{"formula": "tetragonal SnRe6GeC2", "sg": "P4/mmm", "xc": "PBEsol", "theoretical bandgap [eV]": 0.00}
{"formula": "orthorhombic InGa2P2As", "sg": "Imm2", "case": "-0.8% uniaxial strain along [100]", "xc": "PBEsol", "theoretical bandgap [eV]": 0.65}
{"formula": "monoclinic Al2GaSb3", "sg": "Cc", "xc": "MACE-MPA-0 (machine-learned potential)", "energy relative to the Imm2 ordering [meV per atom]": -0.051}
{"formula": "trigonal Hg3STe2", "sg": "P3m1", "case": "-0.75% uniaxial strain along [0001]", "xc": "PBE+D3", "remark": "without LO-TO splitting", "highest phonon wavenumber at q = 0 (without LO–TO splitting) [1/cm]": 235}